Computed values

Crystal, Symmetry, Case, Functional, Remark, Result
HfO2, P21/c, "baddeleyite structure, axes a < b < c, β = 100°, in uniaxial strain normal to (010), lateral lattice held", r2SCAN meta-GGA, -, volume change (at 9.8% tensile strain) 9.8 %; volume change (at 10.5% tensile strain) 10.5 %; volume change (at 12% tensile strain) 12.0 %
Ru, P63/mmc, "free-standing 0.99 nm diameter [0001] nanowire, 24 atoms per repeat", r2SCAN meta-GGA, "magnetic here, unlike the bulk, perhaps spuriously", mean change in bond length on relaxing from the ideal cut -1.7 %; largest distance between nuclei across the wire 8.0 Å